{"formula": "an In vacancy with added 2 H near the interface of amorphous HfO2 on amorphous In3GaZn2O8", "case": "3.2 Å into the amorphous In3GaZn2O8 from interface 1", "xc": "HISS", "remark": "one site in one model; a metastable level in HSE06; the same calculation in HSE06 missed its lab check", "Fermi level above the amorphous In3GaZn2O8 VBM at which charge states 0 and -1 have equal formation energy [eV]": 1.02}
{"formula": "an O vacancy with added N near the interface of amorphous Al2O3 on amorphous In3GaZn2O8", "case": "0.4 Å into the amorphous Al2O3 from interface 2", "xc": "DFT-r2SCAN", "remark": "one site in one model; a metastable level in HSE06; includes a wider rearrangement of the stack; the same calculation in HSE06 missed its lab check", "Fermi level above the amorphous In3GaZn2O8 VBM at which charge states +4 and +3 have equal formation energy [eV]": 1.01, "Fermi level above the amorphous In3GaZn2O8 VBM at which charge states +3 and +2 have equal formation energy [eV]": 0.31, "Fermi level above the amorphous In3GaZn2O8 VBM at which charge states +1 and 0 have equal formation energy [eV]": 0.37}